{"compound": "bare Rh(111) surface", "system": "reaction TiCl4 → TiCl3* + Cl* (dissociative adsorption), 0.99 nm² cell", "method": "r²SCAN+rVV10", "remark": "r2SCAN+rVV10's magnetism here may be an artefact", "Ti-Cl distance at the transition state (a bond that the reaction breaks) [Å]": 2.93, "lower bound on the transition state's imaginary frequency [cm-1]": 98}
{"compound": "V_O filled by one H in amorphous In-Zn-O, In:Zn = 5:1", "system": "charge -1, with H bonded to Zn at 1.64 Å, In at 1.91 Å, and 2.35 Å from the nearest O", "method": "DFT-r2SCAN", "remark": "a learned potential made the glass; this method's wavenumbers just missed their lab check", "highest harmonic wavenumber of H [cm-1]": 1635, "Bader charge of H [e]": -0.44}
{"compound": "amorphous Ga2O3 (a-Ga2O3)", "system": "O atom (of a hydroxyl; neighbours Ga at 1.90 Å (which has 5 O), Ga at 2.01 Å (6 O); H at 0.969 Å; 0.97 Å from the defect) at interstitial H (charge +1; as a hydroxyl; nearest metals Ga at 2.3 Å, Ga at 2.6 Å, Ga at 2.7 Å, Ga at 2.8 Å and Ga at 2.9 Å)", "method": "r²SCAN ΔSCF", "remark": "a learned potential made the glass; includes a lasting rearrangement of the glass; without the cell's charged background, about 0.2 eV higher per unit of positive charge", "core-level O 1s binding-energy shift (relative to its element's mean in the defect-free film) [eV]": 1.39}
{"compound": "sapphire (Al2O3)", "system": "sodium dopant on an aluminum site (Na_{Al}), in its lowest form at each charge", "method": "DD-r²SCAN", "remark": "the supercell may bias an open shell's anisotropy; not checked against measurements", "slope of the formation energy with tensile biaxial strain in the (001) plane (charge 0) [meV/%]": -231, "slope of the formation energy with tensile strain under uniaxial stress along [100] (charge 0, minimum over orientations) [meV/%]": -103, "slope of the formation energy with tensile strain under uniaxial stress along [100] (charge 0, maximum over orientations) [meV/%]": -57}
{"compound": "cyclo[CH(SiH3)CHCHCHCH] adsorbed on Sc/Si-terminated ScSi(010) (axes c < a < b)", "method": "RPBE//rev-vdW-DF2", "remark": "the same calculation in rev-vdW-DF2 missed its lab check; the program warned about an electronic state", "adsorption energy (negative if bound) [eV]": -0.88, "formation energy (against SiH4(g), CH4(g) and H2(g)) [eV]": 5.79}
{"compound": "polar dissociation of an isolated CuCl(CO) molecule to Cu(CO)⁺ and Cl⁻ by electron impact", "method": "B2GP-PLYP-D3(BJ)//ωB97X-D3(BJ)", "remark": "not checked against measurements", "thermochemical threshold energy at 0 K [eV]": 8.17}
{"compound": "freestanding (011)-oriented monoclinic HfO2 (P21/c) thin film with a thickness of 8 cation layers", "system": "with 1 × (O replaced by 2 Cl) on each face per 37 Å² cell", "method": "r²SCAN+rVV10", "remark": "not checked against measurements", "surface stress along the cell's 5.09 Å edge (positive if tensile) [N/m]": -1.61, "surface stress perpendicular to the cell's 5.09 Å edge (positive if tensile) [N/m]": 1.47, "magnitude of the shear surface stress along the cell's 5.09 Å edge [N/m]": 0.43}
{"compound": "gas-phase dissociation HfCp(NH2)⁺ → Hf(NH2)⁺ + Cp", "method": "ωB97M-V//ωB97X-D3(BJ)", "remark": "not checked against measurements; spin-contaminated", "dissociation energy at 0 K [eV]": 4.55}
{"compound": "zinc indium gallium oxide (ZnInGaO4)", "space_group": "R3m", "system": "boron dopant on a gallium site (B_{Ga})", "method": "DFT-HSE06", "remark": "the carriers may be the host's own; a charge may not be stable; the host's gap may be too narrow", "transition level above valence band (+2/+1) [eV]": 0.69, "transition level below conduction band (+2/+1) [eV]": 2.35}
{"compound": "gas-phase dissociative ionization e⁻ + TaCpCl4 → TaCl4 + Cp⁺ + 2 e⁻", "method": "ωB97M-V//ωB97X-D3(BJ)", "remark": "not checked against measurements", "thermochemical threshold energy at 0 K [eV]": 11.19}
{"compound": "dissociation of adsorbed SiCl3F into adsorbed SiCl3 and an adsorbed F atom on Si-terminated IrSi(011) (axes b < a < c)", "method": "RPBE//rev-vdW-DF2", "remark": "not checked against measurements", "reaction energy (each species adsorbed separately) [eV]": -1.15}
{"compound": "rutile MgF2", "space_group": "P42/mnm", "system": "phosphorus dopant on a fluorine site (P_{F})", "method": "DFT-HSE06", "remark": "a further charge may be stable", "highest stable charge [e]": 4, "lowest stable charge [e]": -2}
{"compound": "amorphous 2:1:3 indium-gallium-zinc oxide", "system": "Zn atom (neighbours O at 1.92, 1.95, 1.96 and 2.03 Å; nearest metal Zn at 2.87 Å; 4.13 Å from the defect) at an O vacancy (charge +1; the missing O was bonded to 1 In and 2 Zn; nearest metals Zn at 1.5 Å, In at 2.0 Å, Zn at 2.6 Å, Zn at 3.3 Å and Zn at 3.4 Å)", "method": "HSE06 on r²SCAN geometries", "remark": "a learned potential made the glass; it may ionize in a larger cell; this form is never the stable one in HSE06", "net s spin on the atom (in its PAW sphere) [electrons]": 0.007, "net p spin on the atom (in its PAW sphere) [electrons]": 0.007, "net d spin on the atom (in its PAW sphere) [electrons]": 0.003}
{"compound": "gaseous AlPhCl2", "system": "name: dichloro(phenyl)aluminium", "method": "ωB97M-V without VV10//ωB97X-D3(BJ)", "remark": "not checked against measurements", "mean static electronic polarizability [Å³]": 18.0}
{"compound": "amorphous Al2O3 film on amorphous SiO2", "system": "O atom (bonded to 1 Si at 1.60 Å and 1 Al at 1.73 Å with an angle of 109°; 4.7 Å from the defect's centre; 0.5 Å into the amorphous Al2O3 from the interface) at an O vacancy (charge 0; 1.7 Å into the amorphous SiO2 from the interface) in a stack", "method": "r²SCAN ΔSCF on HSE06 geometries", "remark": "atoms' shifts narrowly missed their lab check; one small model of the interface", "core-level O 1s binding-energy shift (relative to the same atom without the defect) [eV]": 0.03}
{"compound": "free pair of neutral helium and arsenic atoms", "system": "lowest electronic state found, relative to the separate atoms", "method": "scalar-relativistic MP2", "remark": "not checked against measurements", "interaction energy (0.7 Å apart) [eV]": 56.90, "interaction energy (0.8 Å apart) [eV]": 34.51, "interaction energy (0.9 Å apart) [eV]": 21.36, "interaction energy (1 Å apart) [eV]": 13.63, "interaction energy (1.1 Å apart) [eV]": 9.056, "interaction energy (1.2 Å apart) [eV]": 6.338}
{"compound": "pristine W(110)", "system": "(cyclopentadienyl)tris(dimethylamido)hafnium adsorbed on a full inhibitor layer of iodoethane (bound by EtI → C2H4* + I* + ½ H2; 2.7 per nm²), 1.48 nm² cell", "method": "transition-state theory on r²SCAN+rVV10", "remark": "not checked against measurements; with estimated vibrations", "Arrhenius activation energy of molecular desorption (250 °C) [eV]": 0.66, "log10 of the prefactor of molecular desorption in s⁻¹ (250 °C)": 19.1, "log10 of the rate constant of molecular desorption in s⁻¹ (150 °C)": 11.3, "log10 of the rate constant of molecular desorption in s⁻¹ (250 °C)": 12.8}
{"compound": "amorphous 1:3:2 indium-gallium-zinc oxide", "system": "O atom (bonded to 1 Ga and 2 Zn; 3.27 Å from the defect) at an O vacancy holding one H (charge -1; as H on metal; the missing O was bonded to 1 In, 1 Ga and 1 Zn; nearest metals Zn at 1.5 Å, Ga at 1.6 Å, In at 2.4 Å, Ga at 3.1 Å and Zn at 3.3 Å)", "method": "DFT-r2SCAN", "remark": "such values missed their lab check; a learned potential made the glass; the structure isn't a minimum in HSE06; metals trap two of the electrons, and in HSE06 such forms are almost never as stable as charge +1; the sign means little, as η is near 1", "quadrupole coupling C_Q of ¹⁷O [MHz]": -3.52, "field-gradient asymmetry η": 1}
{"compound": "dissociation step *MoO(CH2CHCHCH2) → *MoO + *CH2CHCHCH2 on the (110) facet of Mo", "method": "r²SCAN+rVV10//rev-vdW-DF2", "remark": "this method puts whole depositions too far uphill; close to its periodic image, so may depend on the cell's size", "reaction energy (each species adsorbed separately) [eV]": 0.53}
{"compound": "clean ruthenium (0001) surface", "system": "ordered monolayer of the carboxylic acid C3H6O2 (R-COOH → RCOO* + ½ H2, R = ethyl), 5.29 molecules per nm², 1 per cell", "method": "BEEF-vdW on rev-vdW-DF2 geometries", "remark": "this kind of calculation missed its lab check; such changes were mostly too negative", "change in work function on coating [eV]": -1.63}
{"compound": "solid Al(C3H9As)Br3 (C3H9As has SMILES C[As](C)C)", "system": "molecular crystal, space group P21/m, 2 formula units per primitive cell, hypothetical packing copied from the Ga analogue", "method": "r²SCAN-D4//rev-vdW-DF2", "remark": "the same calculation in rev-vdW-DF2 missed its lab check on differences between like compounds", "static sublimation energy (no vibrations) [kJ/mol]": 95.0, "sublimation enthalpy at 298 K [kJ/mol]": 90.5, "D4 dispersion part of the static sublimation energy [kJ/mol]": 45.7}
{"compound": "gas-phase DEA reaction IrClBr3 + e⁻ → IrBr3⁻ + Cl", "method": "CCSD(T)//ωB97X-D3(BJ)", "remark": "not checked against measurements; a ground state's spin is unsure", "thermochemical threshold energy at 0 K [eV]": -1.24}
{"compound": "free-standing brookite TiO2(010) slab with 4 cation layers", "system": "indexed on a 9.2 × 5.4 × 5.1 Å cell, bare", "method": "PBEsol on r²SCAN+rVV10 geometries", "remark": "not checked against measurements", "surface energy (mean of both faces) [J/m²]": 0.94, "magnitude of the difference between its faces' vacuum levels [eV]": 0.00}
{"compound": "amorphous 4:2:3 indium-gallium-zinc oxide", "system": "In atom (bonded to 6 O; 3.41 Å from the defect) at an O vacancy holding one H (charge +1; as H on metal; the missing O was bonded to 2 In and 1 Ga; nearest metals Ga at 1.6 Å, In at 2.1 Å, In at 2.9 Å, In at 3.1 Å and Ga at 3.2 Å)", "method": "DFT-r2SCAN", "remark": "such values missed their lab check, which had only other elements; a learned potential made the glass", "quadrupole coupling C_Q of ¹¹⁵In [MHz]": 111, "field-gradient asymmetry η": 0.06}